Calculated properties

According to MACE-MPA-0 (machine-learned potential), a neutral vacancy on the tin sublattice (V_Sn) (site 1 of 4) in CaPbSn2 (space group P2/m, monoclinic) (24-atom cell, from the pure elements) has an E_form of 0.7 eV.
At the PBEsol level, LaYSi (space group I4/mmm, tetragonal) (remark: without LO-TO splitting) shows a highest phonon wavenumber at q = 0 (without LO–TO splitting) of 257 cm-1.
According to PBEsol, a neutral vacancy on the nitrogen sublattice (v_N) (site 5 of 8) in Al3V3N8 (space group Pm, monoclinic) (28-atom cell) has an average nearest-neighbor outward relaxation at the defect site of 0.010 Å and a maximum displacement of a host atom from its unrelaxed position of 0.209 Å.
At the MACE-MPA-0 (machine-learned potential) level, Hf3Mo2WC3N3 (space group P31m, trigonal) shows a K_0 of 240 GPa.
According to PW91, a neutral vacancy on the gallium sublattice (V_Ga) in ordered TiGa0.5Al0.5 (space group Pmmm, orthorhombic) (32-atom cell, from the pure elements) (remark: doubtful: it includes the strain energy of another functional's geometry) has an E_form of 2.7 eV.
At the PBE level, a magnesium-on-cadmium substitution (Mg_Cd) in ordered Zn0.75Cd0.25Se (space group P-43m, cubic) (1 in 4) shows a cell parameter a of 5.843 Å, a mean distance between the dopant and its 4 nearest neighbours of 2.573 Å and a ΔV_atom/V_atom of -0.666 %.
According to rev-vdW-DF2, an isolated sheet of ordered Hf0.5Zr0.5SeTe (space group Pm, monoclinic) (2 layers) (remark: doubtful) has a work function of 5.0 eV.
At the PET-OMat-S (machine-learned potential) level, the (110) surface of TiCrN2 (space group P4/mmm) (6.3 Å film) shows an E_surf of 0.9 J/m2.